First-principles data

We ran LAK on r2SCAN geometries on the 4H polytype of SiC (P6₃mc) in which cadmium occupies 1.56% of the carbon sites (7.6×10²⁰ dopants per cm³) (periodic supercell, dopant charge state q = 0, h site next to 4 Si, undoped r2SCAN cell parameters, site point group 3m, SOC not included) (remark: not checked against measurements) and found that its calculated majority-channel Cd p gap-level centroid, E − E_VBM is 1.68 eV, its calculated lowest energy of the majority-spin Cd p-like state in the forbidden gap, measured from the valence-band maximum is 1.43 eV, its calculated E_top of the majority-spin Cd p gap level − E_VBM is 1.91 eV, its occupation of the in-gap majority-spin Cd p state is 100 % and its Cd projection of the majority-spin Cd p-like in-gap band is 30 %.